Simulation summary

perovskite SrTiO3 with 1 Hf for Ti in 4 formula units ((001) film at -3% biaxial strain, space group P4, pseudocubic axes a ≤ b) was studied in PBEsol on r2SCAN+rVV10 geometries (remark: not checked against measurements; for one orientation of the dopants), where its average strontium Born charge along a equals 2.47 e, its bb component of the Born effective charge tensor averaged over Sr sites equals 2.47 e, its mean Z*_cc(Sr) equals 2.67 e, its average hafnium Born charge along a equals 6.40 e, its bb component of the Born effective charge tensor averaged over Hf sites equals 6.40 e and its mean Z*_cc(Hf) equals 6.13 e. the gas-phase electron-impact dissociative ionization e + WF5(NCO) → WF4(NCO)⁺ + F + 2e was studied in PBE0-D3(BJ)//ωB97X-D3(BJ) (remark: not checked against measurements), where its thermochemical threshold at 0 K equals 13.10 eV.